N replacing O near the interface of an amorphous HfO2 layer on amorphous InGaZn4O7, z = 0.8 Å into a-InGaZn4O7 (z = 0 at interface 2), bonding neighbors: 1 Hf, 1 In, 2 Zn
functional: TASK
remark: one site in one model; a metastable level in HSE06; the glass itself may hold the carrier; the same calculation in HSE06 missed its lab check
(0/-1) charge transition level above the VBM of amorphous InGaZn4O7: 0.83 eV

W_Zn with added H near the a-Al2O3/a-InGaZn4O7 interface, 0.0 Å into the a-Al2O3 from interface 1
functional: DFT-HSE06
remark: one site in one model; one charge is only metastable; the passivant doesn't stay bonded at the defect; includes a wider rearrangement of the stack; its depth differs with its charge; this method missed its lab check
(+2/+1) charge transition level above the VBM of amorphous InGaZn4O7: 3.72 eV